First-principles data

With PBEsol+DMFT, we obtain for Co<sub>3</sub>InN (space group Pm-3m, #221) a calculated band-gap energy of 0.00 eV.

Calculations on Ba2Ca2P2O (space group I4/mmm) with DD-r2SCANH yield a calculated band-gap energy of 1.54 eV.

Calculations on Nb<sub>2</sub>FePtSn<sub>2</sub> (space group I-42d, #122) with r2SCANh yield a calculated band-gap energy of 1.19 eV.

With vdW-DF-C09, we obtain for Ba2LaRuO6 (space group P-1) (remark: not the ground state) a calculated band-gap energy of 0.00 eV.